monoclinic ZrO2 in P21/c, Ga on Zr's site next to N on O's site, charge -1, spin 1/2, on the O site with 3 Zr at a mean 2.09 Å, about C1 symmetry, nucleus: Zr with 6 O at 2.05 to 2.30 Å and 1 N at 2.21 Å, 2.21 Å from the atom with the most spin
functional: HSE06 hybrid DFT
remark: this charge is never the stable one; the isotropic part lacks core polarization
axial hyperfine parameter b of ⁹¹Zr (defined by A∥ = a + 2b): 0.59 MHz

HZO (HfZrO₄) in Pc, W incorporated on the Hf sublattice neighboring a Zr monovacancy (WHf–VZr), polar orthorhombic phase, Hf and Zr in alternate (001) planes, charge -3, spin 1/2, about C1 symmetry, nucleus: Zr with 7 O at 2.04 to 2.25 Å, 3.47 Å from the atom with the most spin
functional: PBEsol on HSE06 geometries
remark: hardly checked against measurements for such a metal; the isotropic part lacks core polarization
axial hyperfine parameter b of ⁹¹Zr (defined by A∥ = a + 2b): -0.67 MHz